First-principles data

Q: What does HSE06 give for Ge on C's site next to a vacancy of C in C (Fd-3m) (charge 0, spin 1, about D3d symmetry, nucleus: C with 4 C at 1.53 to 1.56 Å, 1.53 Å from the atom with the most spin, mean of 6 alike)?
A: The principal ¹³C hyperfine value (smallest in size) is -3.58 MHz, the principal ¹³C hyperfine value (middle in size) is -4.89 MHz, the principal ¹³C hyperfine value (largest in size) is -5.00 MHz and the core-polarization part of the isotropic ¹³C hyperfine coupling is 0.31 MHz.

Q: What does RPBE on rescaled r²SCAN geometries give for C bound to a monovacancy in Au (Fm-3m, #225) (C adjacent to 5 Au) (remark: not checked against measurements)?
A: The binding energy of interstitial C to the vacancy (positive if they attract, without zero-point energy) is 0.18 eV and the binding energy of interstitial C to the vacancy (positive if they attract, with zero-point energy from r2SCAN) is 0.20 eV.

Q: What does HISS give for Mg replacing Al in theta-Al2O3 (aluminum site having 6 oxygen neighbours, mean distance 1.93 Å, excess of spin-up over spin-down worth 2 μB at charge +1 and 1 μB at charge 0) (remark: this method missed its lab check)?
A: The transition level above valence band (+1/0) is 0.78 eV and the transition level below conduction band (+1/0) is 7.06 eV.

Q: What does RPBE give for diffusion of the pair of substitutional Pd and a vacancy on Ni sites along the Σ5 (310)[001] symmetric tilt grain boundary in CsCl-type NiAl (remark: not checked against measurements; a lower path may exist)?
A: The migration barrier (along [001]) is 1.67 eV.

Task: estimate the r²SCAN result for Ir at the Σ19 (116)[1-10] symmetric tilt grain boundary in bcc Mo (substituting for Mo 0.9 Å from the boundary plane, one solute atom per 0.61 nm²) (remark: this method missed its lab check).
Answer: segregation energy from a substitutional site in bulk Mo (negative if bound) -1.30 eV

Task: estimate the HSE06//r²SCAN+rVV10 result for the reaction Br(g) → Br(surface) on Br-adsorbed Si(111) (θ = 5.2 Br/nm², clean starting surface: 2×2 with adatoms and rest atoms) (surface area of 1.53 nm² per cell) (remark: r2SCAN+rVV10 missed its lab check on metals; a rebuilt layer, which a real surface needn't reach).
Answer: mean reaction energy (from zero up to this coverage) -3.35 eV

Task: estimate the transition-state theory with Eckart tunneling on PW6B95-D3(BJ)//ωB97X-D3(BJ) result for the gas-phase protolysis MoCl3I2 + HI → MoCl2I3 + HCl (remark: the same calculation in ωB97M-V missed its lab check on rates).
Answer: log10 of the rate constant in cm³ molecule⁻¹ s⁻¹ (100 °C, high-pressure limit) -16.5, log10 of the rate constant in cm³ molecule⁻¹ s⁻¹ (200 °C, high-pressure limit) -15.9, log10 of the rate constant in cm³ molecule⁻¹ s⁻¹ (300 °C, high-pressure limit) -15.6 and log10 of the rate constant in cm³ molecule⁻¹ s⁻¹ (400 °C, high-pressure limit) -15.3

Task: estimate the HSE06 result for a C vacancy with added 4 H near the interface of nitrided SiO2 on the polar faces of 4H-SiC (3.8 Å into the 4H-SiC from interface 1 (4H-SiC Si face (0001), SiO2 nitrided)) (remark: one site in one model).
Answer: net spin moment (charge state +2) 0.00 μB

Task: estimate the HSE06 on r²SCAN geometries result for an O atom (bonded to 2 In and 1 Zn; 2.64 Å from the defect) at an O vacancy (charge +2; the missing O was bonded to 1 In and 3 Zn; nearest metals Zn at 2.2 Å, Zn at 2.2 Å, In at 2.6 Å, Zn at 2.6 Å and Zn at 3.5 Å) in amorphous In-Zn mixed oxide with a molar In-to-Zn ratio of 1:3 (remark: such values missed their lab check; a learned potential made the glass).
Answer: quadrupole coupling C_Q of ¹⁷O -4.47 MHz

Task: estimate the HSE06 result for a pair made of N replacing O and W replacing In in ZnGaInO4 (P2/m, #10) (Ga and Zn ordered in rows, charge +1, spin 1/2, on the In site with 6 O at a mean 2.19 Å and the O site with 1 Ga and 3 In at a mean 2.15 Å, about Cs symmetry, nucleus: In with 6 O at 2.15 to 2.23 Å, 3.32 Å from the atom with the most spin, mean of 2 alike) (remark: sensitive to the k-mesh; the isotropic part lacks core polarization).
Answer: principal ¹¹⁵In hyperfine value (smallest in size) 520 MHz, principal ¹¹⁵In hyperfine value (middle in size) 522 MHz and principal ¹¹⁵In hyperfine value (largest in size) 540 MHz

Task: estimate the HSE06+D3(BJ) result for an O vacancy near the interface of a-SiO2 on ML MoS2 (2-coordinated site (all Si) in amorphous SiO2, 4.0 Å away from interface 2) (remark: one site in one model; this method missed its lab check).
Answer: effective correlation energy U (charge +1) -0.41 eV

Q: What does r²SCAN+rVV10 give for a CuInP2S6-type monolayer of AgGaP2Se6 (optimized after seeding polar displacements) (remark: it has no polar well)?
A: The lattice constant is 6.371 Å.

Q: What does DD-RSH-CAM give for Ru replacing Al in Al2MgO4 spinel?
A: The emission width at 300 K (electron capture at charge +1) is 0.76 eV.

Q: What does HSE06 + one-dimensional multiphonon theory give for a pair made of Sn replacing Hf and H in an interstitial position in monoclinic HfO2 (N↑ − N↓ equivalent to 1 μB at q = 0 and 0 μB at q = -1, higher-lying local minimum at q = -1) (remark: one charge is never the lowest (negative U); such values missed their lab check badly, and real capture can be far faster)?
A: The direct multiphonon capture cross-section at 300 K (electron capture at charge 0) is 3e-15 cm², the direct multiphonon capture cross-section at 150 K (electron capture at charge 0) is 3.1e-15 cm², the direct multiphonon capture cross-section at 450 K (electron capture at charge 0) is 3.3e-15 cm², the direct multiphonon capture coefficient at 300 K (electron capture at charge 0) is 2.8e-08 cm³/s and the activation energy of the capture cross-section near 300 K (electron capture at charge 0) is 0.00 eV.

Q: What does HSE06 on r²SCAN geometries give for a Ga atom (bonded to 4 O; 3.31 Å from the defect) at an O vacancy holding one H (charge -1; as H on metal; the missing O was bonded to 2 Ga and 1 Zn; nearest metals Ga at 1.2 Å, Ga at 1.7 Å, Zn at 2.7 Å, Ga at 3.5 Å and Zn at 3.6 Å) in amorphous Ga-Zn mixed oxide with a molar Ga-to-Zn ratio of 1:1 (remark: such values missed their lab check; a learned potential made the glass; metals trap two of the electrons; the sign means little, as η is near 1)?
A: The quadrupole coupling C_Q of ⁷¹Ga is -14.8 MHz.

Q: What does r²SCAN+rVV10 give for the band of the O-H stretch of hydrogen-bonded OH bonded to Si (the lower in wavenumber of 2 such; one mode per cell) at the reacting site after the step O-H* + SiMe3(OEt) → O-SiMe2(OEt)* + CH4 on low-cristobalite SiO2(101) (single-silanol coverage: 4.9 nm⁻²) (in-plane cell area of 1.6 nm²) (remark: such values missed their lab check in r2SCAN+rVV10; the product may have lower forms)?
A: The harmonic wavenumber is 3434 cm-1 and the harmonic wavenumber with D in place of H is 2503 cm-1.